Simulation summary

Compound, Symmetry, Case, Functional, Result, measured
FeCuC5N6O, I4mm, -, DFT-r2SCAN, largest spin moment on one atom 0.704 μB; median energy of the optical transitions 7.474 eV, -
Cr2Al, P-3m1, spins up-up-down, OFR2, largest spin moment on one atom 0.000 μB; energy relative to the parallel start 0.002 meV per Cr atom, "Cr2Al (β, I4/mmm): ordered moment 0.92 μB (for Cr, low-temperature limit)"
TiFeO3, R3c, -, EV93, largest spin moment on one atom 3.667 μB, "TiFeO3 (ilmenite, R-3): ordered moment 4 μB (for Fe)"
SrMnSn, P4/nmm, at 1 GPa, GAM, largest spin moment on one atom 4.127 μB, -
CsCrSO6, P312, spins parallel, DFT-r2SCAN, largest spin moment on one atom 1.216 μB, -
Gd2Si2O7, C2/m, -, MS1, largest spin moment on one atom 6.821 μB, -
Na2US3, C2/m, -, DFT-r2SCAN, largest spin moment on one atom 1.938 μB, -
CeCuHf2N4, Cmcm, -, HISS, largest spin moment on one atom 0.914 μB, -
Ti2ZrMoS8, P2/m, on the lattice of Ti2ZrMoSe8, HSEsol, largest spin moment on one atom 1.569 μB, -
EuAgTeF, P4/nmm, "+3% uniaxial strain along [110], other dimensions held", DFT-PBEsol, "largest spin moment on one atom 6.648 μB; energy relative to the unstrained cell 4.446 meV/atom; uniaxial stress, positive in tension 2.434 GPa", -
K2CuC2O6, Fdd2, -, DFT-HSE06, largest spin moment on one atom 0.752 μB, -
Ti2Hf2O7, C2/m, -, LAK, largest spin moment on one atom 0.918 μB, -